Computed values

Q: What does r2SCAN shifted to the HSE06 gap give for Ga2HgSeS3 [P1, #1]?
A: The refractive index at long wavelengths is 2.50, the electronic permittivity is 6.25, the refractive index at 589 nm is 2.70, the birefringence at long wavelengths is 0.063, the birefringence at 589 nm is 0.090 and the onset of direct absorption at 1 per μm is 2.46 eV.

Task: estimate the r2SCAN shifted to the HSE06 gap result for LiSiS2 [P2/m, #10].
Answer: refractive index at long wavelengths 2.27, electronic permittivity 5.15, refractive index at 589 nm 2.36, birefringence at long wavelengths 0.217, birefringence at 589 nm 0.239 and Abbe number 19

Task: estimate the r2SCAN shifted to the HSE06 gap result for K3Na2PuO6 [C2/m].
Answer: refractive index at long wavelengths 1.91, electronic permittivity 3.63, refractive index at 589 nm 1.98, birefringence at long wavelengths 0.009, birefringence at 589 nm 0.008 and Abbe number 14

Task: estimate the r2SCAN+rVV10 shifted to the HSE06 gap result for CdBaRb2P2 [Pmc21, #26].
Answer: refractive index at long wavelengths 2.77, electronic permittivity 7.66, refractive index at 589 nm 3.49, birefringence at long wavelengths 0.129, birefringence at 589 nm 0.545 and onset of direct absorption at 1 per μm 1.11 eV

Q: What does r2SCAN+U shifted to the HSE06 gap give for LiFeCO7S [P21, #4]?
A: The refractive index at long wavelengths is 1.60, the electronic permittivity is 2.55, the refractive index at 589 nm is 1.63, the birefringence at long wavelengths is 0.131, the birefringence at 589 nm is 0.152 and the Abbe number is 21.

Task: estimate the r2SCAN+rVV10 shifted to the HSE06 gap result for Mg3Ge2O9H4 [P31m, #157].
Answer: refractive index at long wavelengths 1.61, electronic permittivity 2.58, refractive index at 589 nm 1.62, birefringence at long wavelengths 0.042, birefringence at 589 nm 0.042 and Abbe number 56

Q: What does r2SCAN+rVV10 shifted to the HSE06 gap give for BaSbTe2F [P4/nmm, #129]?
A: The refractive index at long wavelengths is 7.59, the electronic permittivity is 57.7, the birefringence at long wavelengths is 5.718, the birefringence at 589 nm is 2.363, the onset of direct absorption at 1 per μm is 0.28 eV and the calculated onset above band gap is 0.00 eV.

Task: estimate the r2SCAN shifted to the HSE06 gap result for SnAgK2F8 [P-1, #2].
Answer: refractive index at long wavelengths 1.46, electronic permittivity 2.13, refractive index at 589 nm 1.48, birefringence at long wavelengths 0.124, birefringence at 589 nm 0.148 and Abbe number 30

Task: estimate the r2SCAN shifted to the HSE06 gap result for Cd3V2O8 [Cmce].
Answer: refractive index at long wavelengths 2.07, electronic permittivity 4.29, refractive index at 589 nm 2.13, birefringence at long wavelengths 0.056, birefringence at 589 nm 0.059 and Abbe number 24

Q: What does r2SCAN+rVV10 shifted to the HSE06 gap give for C12H14BrCuN2 [P-1]?
A: The refractive index at long wavelengths is 1.81, the electronic permittivity is 3.28, the refractive index at 589 nm is 1.87, the birefringence at long wavelengths is 0.328, the birefringence at 589 nm is 0.368 and the Abbe number is 16.

Task: estimate the r2SCAN+rVV10 shifted to the HSE06 gap result for PaLiS3 [C2/m, #12].
Answer: refractive index at long wavelengths 2.44, electronic permittivity 5.97, refractive index at 589 nm 2.65, birefringence at long wavelengths 0.153, birefringence at 589 nm 0.198 and Abbe number 7.9

Task: estimate the r2SCAN shifted to the HSE06 gap + spin-orbit coupling result for Mg2AtBr3 [P-3m1, #164].
Answer: refractive index at long wavelengths 1.95, electronic permittivity 3.80, refractive index at 589 nm 2.00, birefringence at long wavelengths 0.020, birefringence at 589 nm 0.023 and Abbe number 25